Computed values

| Crystal | System | Method | Remark | Relative energy of the transition structure (zero: neutral passivated defect alone + gaseous H2) [eV] |
|---|---|---|---|---|
| arsenic dangling bond backed by two gallium atoms in the vicinity of the interface of Al2O3 with arsenic-terminated GaAs(001) | 0.7 Å into the GaAs from interface 1, the upper As-terminated (001) face of GaAs against Al2O3, total charge 0, reaction: As-H + H′2 → As-H′ + HH′ | HSE06 | one path at one site in one model; an end point may not be fully relaxed; more than one step, with one saddle converged; not checked against measurements | 1.53 |